First-principles data

We ran transition-state theory with Eckart tunneling on ωB97M-V//ωB97X-D3(BJ) on the vapor-phase conversion of GeH<sub>3</sub>Cl and AlH<sub>3</sub> into GeH<sub>4</sub> and AlH<sub>2</sub>Cl by exchange of ligands (remark: not checked against measurements; overstated, as the saddle lies below the reactants) and found that its log10(k<sub>∞</sub>/k<sub>coll</sub>) at 100 °C is -3.6, its log10(k<sub>∞</sub>/k<sub>coll</sub>) at 200 °C is -3.6, its log10(k<sub>∞</sub>/k<sub>coll</sub>) at 300 °C is -3.6 and its log10(k<sub>∞</sub>/k<sub>coll</sub>) at 400 °C is -3.6.